Calculations on bis(1-dimethylamino-2-methyl-2-propoxo)tin adsorbed on α-cristobalite SiO2(101) with 4.9 single silanols per nm² (associative (non-dissociative) adsorption at 0.61 nm⁻²) with rev-vdW-DF2//r2SCAN+rVV10 (remark: the same calculation in r2SCAN+rVV10 missed its lab check; partly dissociated, with a bond stretched by over 18%) yield an adsorption energy (negative if bound) of -1.35 eV.